Simulation summary

dissociative attachment process e + OsO2Cl2 → O⁻ + OsOCl2 in the gas phase by CCSD(T)//ωB97X-D3(BJ) (remark: not checked against measurements; some of this molecule's thresholds have a large triples correction) -> thermochemical threshold at 0 K 3.35 eV